{"formula": "conversion of adsorbed HCOOH to adsorbed COOH plus adsorbed hydrogen on Ru(101̄5) covered beforehand by 1.2 DMBD per nm²", "case": "1.69 nm² cell, dmbd: 2,3-dimethylbutadiene", "xc": "harmonic transition-state theory on RPBE//rev-vdW-DF2", "remark": "any barrier to entering the layer is left out", "log10 of the reaction probability per collision from the gas (300 °C, if the layer doesn't block it)": -3.0}
{"formula": "loss of one H atom from adsorbed CH₃OH to the Mo(321) surface, leaving CH₃O* and H*, at a bromine precoverage of 6.3 atoms per nm²", "case": "1.11 nm² cell", "xc": "harmonic transition-state theory on r2SCAN+rVV10//rev-vdW-DF2", "remark": "the same calculation in rev-vdW-DF2 missed its lab check on clean surfaces' barriers; any barrier to entering the layer is left out", "log10 of the reaction probability per collision from the gas (300 °C, if the layer doesn't block it)": 0.0}